Calculated properties

Calculations on a cubic GeSiH2(100) slab (P2_13) with r²SCAN yield a surface energy of 0.76 J/m2. With r²SCAN, we obtain for a hexagonal Nb2Mn3Si(10-10) slab (P6_3/mmc) a surface energy of 2.38 J/m2. With r²SCAN+U, we obtain for a triclinic CuMn3F8(11-1) slab (P1) a surface energy of 0.43 J/m2. Calculations on a tetragonal Mn4Ni2Cu2N(114) slab (I4/mmm) with r²SCAN yield a surface energy of 1.79 J/m2. With r²SCAN, we obtain for the (11-2) surface of monoclinic Cd2(SeO3)(SeO4) (Cm) a surface energy of 0.37 J/m2. With r²SCAN, we obtain for an orthorhombic Nb3Mn3ZnSi2(021) slab (Pnma) a surface energy of 2.35 J/m2. With r²SCAN, we obtain for a D019 Fe3Sn(21-30) slab a surface energy of 1.38 J/m2. Calculations on a monoclinic Tl4SnS4(100) slab (C2/m) with r²SCAN+rVV10 yield a surface energy of 0.30 J/m2. Calculations on a trigonal B5C2N5(0001) slab (P3m1) with r²SCAN (remark: may be polar) yield a surface energy of 3.54 J/m2. With r²SCAN, we obtain for a tetragonal MnFe2(103) slab (I4/mmm) a surface energy of 2.28 J/m2. Calculations on the (121) surface of NdCrO3 (Pnma) with r²SCAN+U yield a surface energy of 1.60 J/m2. Calculations on an orthorhombic Rb2Au3In(011) slab (Pmma) with r²SCAN yield a surface energy of 0.45 J/m2.